| Formula | Space group | System | Functional | Remark | Result |
|---|---|---|---|---|---|
| LiMgAlH6 | P321 | - | r2SCAN | - | largest shear thickness coupling k2 0.1 %; largest clamped film e31f 0.11 C/m²; largest harvesting figure 0.15 GPa |
| YZnAsO | P4/nmm | at 600 K | r2SCAN | - | median speed (heat carriers along the worst direction) 2.5 km/s; median lifetime (heat carriers along the worst direction) 14 ps |
| iron orthotitanate | C2/c | for T = 300 K | r2SCAN+U | - | frequency below which heat is carried in 100 nm grains (50%) 73 cm-1; frequency below which heat is carried in 100 nm grains (90%) 212 cm-1 |
| Ti₂Sr₃O₅F₄ | I4/mmm | free carriers (electrons) | HSE06 with spin–orbit coupling | - | Seebeck coefficient at 600 K (doping 1e+18 per cm³) -594 μV/K; Seebeck coefficient at 600 K (doping 1e+19 per cm³) -397 μV/K; Seebeck coefficient at 600 K (doping 1e+20 per cm³) -214 μV/K; Seebeck coefficient at 600 K (doping 1e+21 per cm³) -121 μV/K |
| strontium tin phosphide (Sr₅Sn₂P₆) | Pbam | - | r2SCAN+rVV10 and r2SCAN | - | mean electronic permittivity 8.57 |
| SrTb2S4 | Pnma | at 300 K | r2SCAN | - | cubic forces at classical thermal displacements percent of harmonic 18; four phonon percent of heat carrying phonons scattering 9; tunnelling percent of conductivity 9 |
| Al₂CuAsSe₂ | I-4m2 | - | r2SCAN | - | static dielectric constant 9 |
| sodium zinc germanide (Na₂ZnGe) | Cmcm | - | r2SCAN with spin–orbit coupling | The undoped crystal's own electrons and holes change the coefficient by 10 μV/K or more up to 10²⁰ per cm³ at 300 K, up to 10²⁰ at 600 K and up to 10²⁰ at 900 K, and the second set's often at heavier doping and lower temperature too. Those values, of which some even have their sign reversed, hang on the overlap, and on giving electrons and holes the same relaxation time. r2SCAN can close a real gap. HSE06 gives these bands no gap | undoped conductivity over relaxation time (300 K) 11 ×10¹⁸ per Ω m s; undoped conductivity over relaxation time (600 K) 14 ×10¹⁸ per Ω m s; undoped conductivity over relaxation time (900 K) 18 ×10¹⁸ per Ω m s |
| sodium magnesium ruthenium hydride (Na₂Mg₂RuH₈) | Pbam | holes | r2SCAN with spin–orbit coupling | The holes are so heavy that they may hop rather than move in bands, which the calculation assumes | Seebeck coefficient at 600 K (doping 1e+18 per cm³) 757 μV/K; Seebeck coefficient at 600 K (doping 1e+19 per cm³) 559 μV/K; Seebeck coefficient at 600 K (doping 1e+20 per cm³) 361 μV/K; Seebeck coefficient at 600 K (doping 1e+21 per cm³) 165 μV/K |
| KBN₂H₆ | P2₁ | free carriers (electrons) | HSE06 with spin–orbit coupling | - | Seebeck coefficient at 900 K (doping 1e+18 per cm³) -729 μV/K; Seebeck coefficient at 900 K (doping 1e+19 per cm³) -531 μV/K; Seebeck coefficient at 900 K (doping 1e+20 per cm³) -334 μV/K; Seebeck coefficient at 900 K (doping 1e+21 per cm³) -148 μV/K |
| N₂H₈PO₃F | Pna2₁ | - | r2SCAN+rVV10 | - | spontaneous polarisation 5.9 μC/cm²; switching barrier upper bound 18.7 meV/atom; polar well depth upper bound 18.7 meV/atom; ideal switching field upper bound 95.1 MV/cm; non-polar reference's energy above the crystal 18.7 meV/atom |
| bcc chromium | - | for T = 600 K | r2SCAN | - | cubic forces at classical thermal displacements percent of harmonic 12; four phonon percent of heat carrying phonons scattering 22; tunnelling percent of conductivity 0.00 |
| Cu2AlCrO4 | P-3m1 | at 600 K | r2SCAN+U | - | lattice thermal conductivity within one 100 nm grain (a) 13 W/(m K); lattice thermal conductivity within one 100 nm grain (b) 13 W/(m K); lattice thermal conductivity within one 100 nm grain (c) 14 W/(m K) |
| calcium zirconium sulfide (Ca₆ZrS₈) | Fm-3m | for T = 600 K | r2SCAN | - | cubic forces at classical thermal displacements percent of harmonic 25; four phonon percent of heat carrying phonons scattering 11; tunnelling percent of conductivity 15 |
| silver zinc indium sulfide (Ag₂ZnIn₂S₅) | Cm | for T = 300 K | r2SCAN | - | lattice thermal conductivity within one 100 nm grain (a) 0.77 W/(m K); lattice thermal conductivity within one 100 nm grain (b) 1.5 W/(m K); lattice thermal conductivity within one 100 nm grain (c) 0.63 W/(m K) |
| yttrium bismuth sulfide (YBiS₃) | P2₁/m | for T = 600 K | r2SCAN+rVV10 | - | frequency below which heat is carried in 100 nm grains (50%) 42 cm-1; frequency below which heat is carried in 100 nm grains (90%) 125 cm-1 |
| HfTa3C4 | Pm-3m | - | r2SCAN | - | electron phonon coupling lambda 0.82; three lowest branches share of lambda 40 %; superconducting temperature 8.1 K; superconducting temperature anisotropic 8.7 K; superconducting temperature by McMillan's formula 9.4 K; superconducting temperature by Allen and Dynes formula 9.9 K |
| NbCa₂O₃N | Cmc2₁ | free carriers (electrons) | r2SCAN with spin–orbit coupling | - | Seebeck coefficient at 900 K (doping 1e+18 per cm³) -742 μV/K; Seebeck coefficient at 900 K (doping 1e+19 per cm³) -544 μV/K; Seebeck coefficient at 900 K (doping 1e+20 per cm³) -348 μV/K; Seebeck coefficient at 900 K (doping 1e+21 per cm³) -169 μV/K |
| magnesium indium gallium selenide (MgInGaSe₄) | I-4 | for T = 300 K | r2SCAN+rVV10 | - | frequency below which heat is carried in 100 nm grains (50%) 43 cm-1; frequency below which heat is carried in 100 nm grains (90%) 88 cm-1 |
| copper titanate | P-1 | - | r2SCAN and HSE06 | - | electronic permittivity 5.16; ionic permittivity 17.2; refractive index 2.27; birefringence 0.284; reflectance below the gap 0.151; electronic polarisability 7.30 Å³ per formula unit |
| Sr-Sc-Bi compound Sr₃Sc₂Bi₄ | C2/m | - | r2SCAN and r2SCAN+rVV10 | - | static dielectric constant 20 |
| CrB-type yttrium monosilicide | Cmcm | Y 3d5/2 core level | HSE06 | - | binding energy from the Fermi level 154.69 eV |
| ottemannite Sn2S3 | Pnma | - | r2SCAN+rVV10 | - | rms displacement along one axis at 0 K (Sn) 0.043 Å; rms displacement along one axis at 0 K (S) 0.053 Å |
| gadolinium indium oxide (Gd₃InO₆) | Cmc2₁ | - | r2SCAN and HSE06 | signs depend on the cell's orientation | piezoelectric strain coefficient (d15) 6.7 pC/N; piezoelectric strain coefficient (d24) 12.0 pC/N; piezoelectric strain coefficient (d31) -1.5 pC/N; piezoelectric strain coefficient (d32) 2.4 pC/N; piezoelectric strain coefficient (d33) 1.0 pC/N |